HSE06 on r2SCAN geometries gives an O atom (bonded to 2 Ga and 1 Zn at 1.81 to 1.95 Å) in low-density a-InGaZnO4 model with ρ = 5.24 g·cm⁻³ (pristine, quenched model 1) (remark: such values missed their lab check; a learned potential made the glass) a C_Q (e²qQ/h) of ¹⁷O of 5.37 MHz.